DFT results

Q: What does GGA-PBEsol give for anti-site disordering in VSi<sub>2</sub> (P6<sub>2</sub>22, hexagonal) (long-range order parameter S = 0.76 (S = 1 fully ordered, S = 0 fully random), ferromagnetic starting moments)?
A: The minimum interatomic distance r<sub>min</sub> for V-V pairs is 2.42 Å, the d<sub>min</sub>(V–Si) is 2.35 Å and the minimum interatomic distance r<sub>min</sub> for Si-Si pairs is 2.37 Å.